DFT results

triclinic Bi5SbWO12 in #1 (+3% biaxial strain in the (010) plane) was studied in r²SCAN, where its low-frequency dielectric constant equals 37.8.
Within r²SCAN, cubic TiRuNiAl in #216 is found to have a D_calc of 7.356 g/cm³, an average nearest-neighbor distance of 2.581 Å, a lattice constant a of 5.961 Å and a mean Ni-site bond distance (CN = 8) of 2.581 Å.
Within HSE06, monoclinic VMoSi4 in #12 is found to have a lowest ω_opt(Γ) (< 0 if imaginary) of 239.2 cm-1.
tetragonal Ge3Si in #115 (+3% uniaxial strain along [001]) was studied in r2SCAN-L, where its volume equals 22.5 A^3/atom.